| Compound | Space group | Case | Theory | Remark | Result |
|---|---|---|---|---|---|
| samarium iron phosphide Sm₂Fe₁₂P₇ | P6̄ | neutral missing Sm atom, 1d (1/3, 2/3, z) with z = 0.5, Sm-rich chemical potentials | r²SCAN | - | unrelaxed formation energy E_f 3.48 eV; net magnetic moment change without the 4f contribution 0.6 Bohr magnetons |
| AlCuTeS | Cc | missing Te atom | HSE | - | (0/2+) CTL above the VBM 0.55 eV; (0/2+) CTL below the CBM 1.94 eV; (−/0) CTL above the VBM 1.56 eV; (−/0) CTL below the CBM 0.93 eV |
| Mg3MoN4 | Pmn21 | Fe on Mg's site, site 4b at 0.25 0.33 0.5 | r2SCAN with HSE06 band edges | - | emission FWHM at 300 K for hole capture in charge state 0 0.46 eV |
| ordered In₀.₅Al₀.₅As | R3m | - | r2SCAN+rVV10 | - | calculated smallest valence-to-conduction band separation at the same k-point 1.10 eV |
| ScSiSe₃ | R3̄ | (0001) surface, terminated by 3 Se, with Si beneath | r2SCAN+rVV10 | - | E_cleav 18.0 meV/Å^2; average surface stress (fxx + fyy)/2 (positive in tension) 0.0 N/m |
| AgCuPO4 | Pbca | (010) surface, ending in AgCuO2 over O, from the bulk band edges | HSE | - | electron affinity χ 4.6 eV |
| Zr2WO4(PO4)2 | Pbcn | interstitial Zr | r2SCAN with HSE06 band edges | further charges may be stable | ZPL position for hole capture by a center of charge +3 3.23 eV; dFC (hole capture, initial charge state +3) 1.10 eV; average phonon energy ⟨ħω⟩ for hole trapping at a defect of charge +3 74 meV; lower-bound estimate of the Huang–Rhys parameter S for hole trapping in charge state +3 15.0; classical hole capture barrier from the configuration coordinate diagram (initial charge +3) 1.02 eV; peak emission energy Eem for hole capture at charge +3 (if radiative) 2.13 eV |
| β-Ga2O3 | C2/m | S on O's site next to interstitial Ga | PBE0 | - | binding energy Eb (positive means attraction) for (S_O-Gaᵢ)[+] formed from S_O[0] + Gaᵢ[+] 0.23 eV |
| strontium bismuth copper selenide SrBiCuSe₃ | P2₁/m | neutral missing Se atom, Wyckoff 2e, x = 0.78, y = 0.25, z = 0.49, selenium-rich growth conditions | r2SCAN+rVV10 | - | E_form 2.4 eV |
| Ca3Ga4Ge2 | C2/m | (001) surface, ending in Ga over Ca | r²SCAN | - | work function Φ 3.8 eV |
| C15 TaV2 | Fd-3m | Ta and V on each other's sites, charge: 0 | r²SCAN | - | E_f (close antisite pair) 1.18 eV |
| strontium iridium silicide SrIrSi₂ | Cmcm | (001) surface, SrIrSi₂-terminated, with SrIrSi₂ beneath | r²SCAN | - | work function Φ 3.7 eV |
| 54R-ZnS | R3m | neutral missing S atom, Wyckoff position 3a at (0, 0, 0.8), S-rich limit | r²SCAN | - | unrelaxed formation energy E_f 4.60 eV; change in net magnetic moment 0.0 Bohr magnetons |
| strontium tin phosphide SrSn₂P₂ | P3̄m1 | - | r2SCAN+rVV10 | - | shortest Sn–P bond length 2.70 Å; shortest Sr–P bond length 3.05 Å |
| zinc palladium fluoride ZnPdF₆ | R3̄ | Pd-on-Zn antisite, growth conditions giving the lowest defect formation energy | r2SCAN with HSE06 band edges | further charges may be stable | defect formation energy ΔHD,q (q = +2, EF = EV) -2.79 eV; defect formation energy ΔHD,q (q = +1, EF = EV) -1.79 eV; defect formation energy ΔHD,q (q = 0, EF = EV) 0.06 eV |
| SrLiBS₃ | Pnma | (001) surface, terminated by 3 S, with SrB beneath, from the bulk band edges | HSE | - | ionization potential (IP) 6.5 eV |
| monoclinic Y₂O₃ | - | substitutional C on the O site, Wyckoff position 2a (0, 0, 0) | r2SCAN with HSE06 band edges | - | emission FWHM at 300 K for hole capture in charge state -1 0.58 eV |
| GaBiTeO₆ | P312 | Ga-on-Bi antisite, growth conditions giving the lowest defect formation energy | r2SCAN with HSE06 band edges | - | defect formation energy with EF halfway between the VBM and CBM 2.61 eV |
| YGa6 | P4/nbm | (201) surface, ending in Ga over Ga and YGa2 | r²SCAN | - | change in distance of the outermost Ga atoms from the slab midplane on relaxation -0.24 Å |
| SrEr2S4 | Pnma | (100) surface, ending in Sr over S | r²SCAN | 4f levels left out | average surface stress (fxx + fyy)/2 (positive in tension) -0.3 N/m |
| Ga₄ZnAs₄S | R3m | missing Ga atom, under growth conditions most conducive to the defect, on the 3a site at (0, 0, 0.4) | r2SCAN with HSE06 band edges | further charges may be stable | defect formation energy ΔHD,q (q = -2, EF = EV) 2.73 eV; defect formation energy ΔHD,q (q = -3, EF = EV) 3.64 eV |
| Ag2SnTe2Se | Cmc21 | - | r2SCAN+rVV10 with HSE06 band edges | - | p-type pinning level above the valence band edge -0.17 eV |
| cassiterite (SnO₂) | - | substitutional F on the O site complexed with a missing Sn atom | HSE | the host may rearrange around F_O–v_Sn(0); F_O–v_Sn can rearrange into a lower defect; the host may rearrange around v_Sn(-1); v_Sn can rearrange into a lower defect | binding energy Eb (positive means attraction) for (F_O-v_Sn)[0] formed from F_O[+] + v_Sn[−] 1.86 eV |
| Cu2TiAl | Fm-3m | neutral Cu vacancy, Cu-rich | r²SCAN | - | E_form 0.9 eV |